Simulation summary

Q: What does r2SCAN give for a Zn atom (neighbours O at 1.96, 2.00 and 2.09 Å; nearest metal Zn at 2.75 Å; 2.11 Å from the defect) with the most spin in its sphere at an O vacancy holding one H (charge 0; as H on metal; the missing O was bonded to 4 Zn; nearest metals Zn at 2.0 Å, Zn at 2.0 Å, Zn at 2.1 Å, Zn at 2.3 Å and Zn at 3.5 Å) in amorphous gallium zinc oxide with an atomic Ga:Zn ratio of 1:5 (remark: not checked against measurements; a learned potential made the glass; it may ionize in a larger cell; the isotropic part lacks core polarization; this form is never the stable one in HSE06)?
A: The A_iso(⁶⁷Zn) is 342 MHz, the principal ⁶⁷Zn hyperfine coupling constant of smallest magnitude is 330 MHz, the ⁶⁷Zn hyperfine principal value (intermediate in magnitude) is 334 MHz and the ⁶⁷Zn hyperfine coupling Azz (largest-magnitude principal value) is 361 MHz.

Task: estimate the r2SCAN result for a Zn atom (neighbours O at 1.95, 1.96 and 1.99 Å; nearest metal Zn at 2.86 Å; 1.96 Å from the defect) at an O vacancy with one H 2.1 Å away (charge 0; as H on metal; the missing O was bonded to 4 Zn; the metals nearest to the vacant site are Zn at 1.9 Å, Zn at 2.0 Å, Zn at 2.1 Å, Zn at 2.4 Å and Zn at 2.7 Å) in amorphous indium zinc oxide with an atomic In:Zn ratio of 1:5 (remark: not checked against measurements; a learned potential made the glass; it may ionize in a larger cell; the isotropic part lacks core polarization; this form is never the stable one in HSE06).
Answer: A_iso(⁶⁷Zn) 160 MHz, principal ⁶⁷Zn hyperfine coupling constant of smallest magnitude 153 MHz, ⁶⁷Zn hyperfine principal value (intermediate in magnitude) 154 MHz and ⁶⁷Zn hyperfine coupling Azz (largest-magnitude principal value) 172 MHz

Task: estimate the HSE06 on r2SCAN geometries result for a Zn atom (neighbours O at 1.93, 1.99 and 2.00 Å; H at 1.70 Å; nearest metal Zn at 2.80 Å; 1.7 Å from the defect) at an O vacancy holding one H (charge 0; as H on metal; the missing O was bonded to 1 Ga and 2 Zn; nearest metals Zn at 1.6 Å, Ga at 1.9 Å, Zn at 1.9 Å, Ga at 3.3 Å and Ga at 3.4 Å) in amorphous gallium zinc oxide with an atomic Ga:Zn ratio of 1:1 (remark: not checked against measurements; a learned potential made the glass; the isotropic part lacks core polarization; this form is never the stable one in HSE06).
Answer: A_iso(⁶⁷Zn) 45.8 MHz, principal ⁶⁷Zn hyperfine coupling constant of smallest magnitude 42.7 MHz, ⁶⁷Zn hyperfine principal value (intermediate in magnitude) 43.2 MHz and ⁶⁷Zn hyperfine coupling Azz (largest-magnitude principal value) 51.6 MHz